DFT results

With DFT (PBE), we obtain for Ti3Pd4NiSi8 (space group Pm, No. 6) (-1% uniaxial strain parallel to [100]) a longest Si–X distance (X = first-shell neighbor) of 3.023 Å and an average transverse strain of 0.400 %.
With r2SCAN meta-GGA, we obtain for SnSi2CGe2 (space group Cm, No. 8) (ε_biax = +2.4% in the (001) plane) a longest Si–X distance (X = first-shell neighbor) of 2.114 Å and a strain component in the direction normal to (001) of -1.399 %.
With DFT (PBE), we obtain for ordered PtGe0.5Si0.5 (space group Pmc2_1, No. 26) a longest Si–X distance (X = first-shell neighbor) of 2.995 Å.
With DFT (PBE), we obtain for ZrTiSi2 (space group Pmmm) (at 9 GPa) a longest Si–X distance (X = first-shell neighbor) of 2.865 Å and a volume change of -6.729 %.
Calculations on ordered Sn0.5Ge0.25Si0.25O2 (space group Cmm2, No. 35) with DFT (PBEsol) yield a longest Si–X distance (X = first-shell neighbor) of 1.864 Å.
Calculations on ordered Hf0.25Ti0.75Si (space group Pmmm, No. 47) (-1% uniaxial strain parallel to [010]) with DFT (PBEsol) yield a longest Si–X distance (X = first-shell neighbor) of 2.880 Å and an average transverse strain of 0.314 %.
Calculations on TiGeSi (space group F222, No. 22) (ε_biax = +0.5% in the (001) plane) with DFT (PBEsol) yield a longest Si–X distance (X = first-shell neighbor) of 2.826 Å and a strain component in the direction normal to (001) of -0.179 %.
With DFT (PBE), we obtain for ordered Si0.5Sn0.5 (space group Imm2, No. 44) (ε_biax = -1.2% in the (001) plane) a longest Si–X distance (X = first-shell neighbor) of 2.621 Å and a strain component in the direction normal to (001) of 0.982 %.
With DFT (PBE), we obtain for Ta7WC6Si2 (space group Cm, No. 8) (-1.6% uniaxial strain parallel to [001]) a longest Si–X distance (X = first-shell neighbor) of 2.593 Å and an average transverse strain of 0.539 %.
Calculations on Zr2TiSiO8 (space group Cmmm) with DFT (PBE) yield a longest Si–X distance (X = first-shell neighbor) of 1.855 Å.
With DFT (PBE), we obtain for Co4HfZrSi4 (space group C2/m) (+1.5% uniaxial strain along [001]) a longest Si–X distance (X = first-shell neighbor) of 2.341 Å and an average transverse strain of -0.412 %.
Calculations on SiC (space group Cm, No. 8) (+1.6% uniaxial strain parallel to [010]) with DFT (PBEsol) yield a longest Si–X distance (X = first-shell neighbor) of 1.942 Å and an average transverse strain of -0.351 %.
With DFT (PBEsol), we obtain for Si2CN4 (space group Aea2) (+1.2% biaxial strain in the (001) plane) a longest Si–X distance (X = first-shell neighbor) of 1.751 Å and a strain component in the direction normal to (001) of -0.644 %.
Calculations on GeSiN2O (space group P21) (+1.5% biaxial strain in the (010) plane) with DFT (PBEsol) yield a longest Si–X distance (X = first-shell neighbor) of 1.745 Å and a strain component in the direction normal to (010) of -0.352 %.
With r2SCAN meta-GGA, we obtain for SnSi5Ge6 (space group Pm, No. 6) (-0.8% uniaxial strain parallel to [100]) a longest Si–X distance (X = first-shell neighbor) of 2.442 Å and an average transverse strain of 0.157 %.
Calculations on Zr2MoRu3Si3 (space group Amm2) (+0.75% biaxial strain in the (001) plane) with r2SCAN meta-GGA yield a longest Si–X distance (X = first-shell neighbor) of 2.800 Å and a strain component in the direction normal to (001) of -0.644 %.
Calculations on ordered Sn0.5Si0.5O2 (space group C2, No. 5) (-2% uniaxial strain parallel to [001]) with DFT (PBE) yield a longest Si–X distance (X = first-shell neighbor) of 1.641 Å and an average transverse strain of 0.235 %.
With DFT (PBEsol), we obtain for GeSi2O6 (space group C222, No. 21) a longest Si–X distance (X = first-shell neighbor) of 1.630 Å.
With r2SCAN meta-GGA, we obtain for SnSiGe2 (space group Cm) (-1% biaxial strain in the (001) plane) a longest Si–X distance (X = first-shell neighbor) of 2.440 Å and a strain component in the direction normal to (001) of 0.606 %.
Calculations on YRe2SiC (space group Cmcm, No. 63) with DFT (PBE) yield a longest Si–X distance (X = first-shell neighbor) of 2.496 Å.
With DFT (PBE), we obtain for Ti7NiSi8 (space group Cm, No. 8) (ε_biax = -4.5% in the (001) plane) a longest Si–X distance (X = first-shell neighbor) of 3.219 Å and a strain component in the direction normal to (001) of 5.873 %.
Calculations on ordered Si0.5Ge0.25Sn0.25 (space group Pm, No. 6) (ε_biax = +1.5% in the (010) plane) with DFT (PBE) yield a longest Si–X distance (X = first-shell neighbor) of 2.684 Å and a strain component in the direction normal to (010) of -0.695 %.
With DFT (PBEsol), we obtain for PtPdSi2 (space group Pmn2_1, No. 31) (ε_biax = +0.8% in the (100) plane) a longest Si–X distance (X = first-shell neighbor) of 2.827 Å and a strain component in the direction normal to (100) of -1.000 %.
Calculations on Si3CO8 (space group C2/m, No. 12) (under 12 GPa) with DFT (PBE) yield a longest Si–X distance (X = first-shell neighbor) of 1.859 Å and a volume change of -6.851 %.
Calculations on NbWSi4 (space group C2/m, No. 12) (ε_biax = -1% in the (001) plane) with r2SCAN meta-GGA yield a longest Si–X distance (X = first-shell neighbor) of 2.700 Å and a strain component in the direction normal to (001) of 0.651 %.
With DFT (PBE), we obtain for ZrGeSi2O8 (space group P2/m, No. 10) (ε_biax = +2% in the (100) plane) a longest Si–X distance (X = first-shell neighbor) of 1.882 Å and a strain component in the direction normal to (100) of -1.994 %.
Calculations on HfNbTi2Si4 (space group Pmmm, No. 47) with r2SCAN meta-GGA yield a longest Si–X distance (X = first-shell neighbor) of 2.997 Å.
Calculations on Ni2GeSi (space group P21) (+1% biaxial strain in the (001) plane) with DFT (PBEsol) yield a longest Si–X distance (X = first-shell neighbor) of 2.892 Å and a strain component in the direction normal to (001) of -1.398 %.
With DFT (PBEsol), we obtain for Pt6CoNiSi8 (space group Cm, No. 8) (ε_biax = +3% in the (001) plane) a longest Si–X distance (X = first-shell neighbor) of 2.956 Å and a strain component in the direction normal to (001) of -2.416 %.
With DFT (PBE), we obtain for Ti2NbTaSi4 (space group Pmmm) a longest Si–X distance (X = first-shell neighbor) of 2.986 Å.
Calculations on Hf2TiMoSi4 (space group Pmmm, No. 47) with DFT (PBE) yield a longest Si–X distance (X = first-shell neighbor) of 3.049 Å.
With DFT (PBE), we obtain for Ru2CoNiSi8 (space group P2/m) (at 3 GPa) a longest Si–X distance (X = first-shell neighbor) of 2.784 Å and a volume change of -1.786 %.